| compound | space group | case | theory | ρ(300 K) [μΩ cm] |
|---|---|---|---|---|
| Ti2CN | P-3m1 | - | r2SCAN | 26.3 |
| Ru2Cu3 | I4/mmm | - | r2SCAN | 24.9 |
| Ta<sub>4</sub>AlGe | I422 | - | PBEsol | 49.3 |
| YAuZnIn | F-43m | fixed ScAuZnIn cell | PBEsol | 11.7 |
| Mg<sub>2</sub>Zr<sub>2</sub>Au<sub>2</sub>AgZn | P-4m2 | - | r2SCAN | 21.9 |
| Mg<sub>3</sub>GaN | Pm-3m | - | r2SCAN | 13.3 |
| VWIrPt | Pmmm | - | PBEsol | 10.7 |
| Mo<sub>6</sub>IrAl | Pm-3 | - | PBEsol | 75.1 |
| Rh<sub>2</sub>InSn | P4/mmm | - | PBEsol | 20.9 |
| BaSrIn | F-43m | - | PBEsol | 77.0 |
| HfMgAl<sub>2</sub> | P4/mmm | - | r2SCAN | 7.4 |
| Al<sub>2</sub>Ir | C2/m | - | PBEsol | 30.3 |